Simulation summary

Formula, Case, Functional, Remark, ⁶⁷Zn quadrupole coupling constant (C_Q) [MHz], EFG asymmetry parameter η
a-InGaZnO₄ obtained at a quenching rate of 3 K ps⁻¹, "Zn atom (bonded to 4 O; 3.68 Å from the defect) at an O vacancy (charge +2; the missing O was bonded to 2 In, 1 Ga and 1 Zn; nearest metals Zn at 2.0 Å, In at 2.4 Å, Ga at 2.6 Å, In at 2.8 Å and Zn at 3.2 Å)", r²SCAN, such values missed their lab check; a learned potential made the glass, -20.5, 0.78